orthorhombic barium titanate, under +4.5% shear between [010] and [100] by DFT (LDA) (remark: doubtful) → hole mass (harmonic mean over directions) 1.423 m_e
Cu2HgSiSeS2Te (Cm), +2% uniaxial strain along [001] by DFT-HSE06 (remark: doubtful) → hole mass (harmonic mean over directions) 0.702 m_e
HgS$_{6}$Zn$_{5}$ (P1, No. 1) by DFT (LDA) → hole mass (harmonic mean over directions) 0.488 m_e
Ga$_{2}$STe$_{2}$ (C2/m, No. 12) by rev-vdW-DF2 → hole mass (harmonic mean over directions) 0.351 m_e
carbon dioxide (CO$_{2}$) (Pbcn, No. 60), -1.5% equibiaxial strain in (100) by rVV10 → hole mass (harmonic mean over directions) 2.840 m_e, energy relative to the unstrained cell 0.407 meV/atom, mean in-plane stress, positive in tension -0.319 GPa
C$_{2}$CuK$_{2}$O$_{6}$ (Fdd2, No. 43), under 3 GPa by DFT-HSE06 (remark: doubtful: the result may have an error that comes from the set-up or the analysis) → hole mass (harmonic mean over directions) 4.002 m_e
ordered MoS$_{0.5}$Se$_{0.5}$Te (R3m, No. 160) by r2SCAN+D3(BJ) → hole mass (harmonic mean over directions) 1.063 m_e
ordered NaAl$_{0.25}$Ga$_{0.75}$O$_{2}$ (P1, No. 1) by DFT-r2SCAN (remark: doubtful) → hole mass (harmonic mean over directions) 4.122 m_e
C$_{6}$H$_{18}$Cr$_{2}$N$_{12}$ (R$\bar{3}$, No. 148), -1.6% uniaxial deformation along [1$\bar{1}$00] by r2SCAN+rVV10 (remark: doubtful) → hole mass (harmonic mean over directions) 6.154 m_e
3R-MoSe2 (R3m) by LAK → hole mass (harmonic mean over directions) 0.946 m_e; vs expt.: MoSe2 (phase not stated): hole mass 0.67 m_e (monolayer, spin-resolved, lighter of two spin-split valence bands)
AuNaSe (Cmme, No. 67) by DFT-r2SCAN → hole mass (harmonic mean over directions) 0.922 m_e, shear modulus (Hill average) 6.50 GPa, Young's modulus (Hill average) 17.98 GPa, Poisson's ratio (Hill average) 0.384, longitudinal speed of sound in a polycrystal 2.344 km/s
AgAs$_{2}$Na$_{5}$S$_{8}$ (Pm, No. 6), -1.5% uniaxial deformation along [010] by DFT-r2SCAN (remark: doubtful) → hole mass (harmonic mean over directions) 1.376 m_e
Br$_{5}$Ca$_{4}$Sb (C2/m, No. 12), +1.5% uniaxial deformation along [010] by DFT-r2SCAN → hole mass (harmonic mean over directions) 0.613 m_e, energy relative to the unstrained cell 0.963 meV/atom, uniaxial stress, positive in tension 0.612 GPa
K2LiGaF6 (Fm-3m), at 7.5 GPa by DFT-HSE06 (remark: doubtful) → hole mass (harmonic mean over directions) 2.365 m_e
MgCdZn2S4 (R3m), -0.75% biaxial strain in the (0001) plane by DFT-PBEsol → hole mass (harmonic mean over directions) 0.509 m_e, energy relative to the unstrained cell 1.030 meV/atom, mean in-plane stress, positive in tension -0.884 GPa
ZnMg2S2Se (C2) by DFT-r2SCAN → hole mass (harmonic mean over directions) 0.496 m_e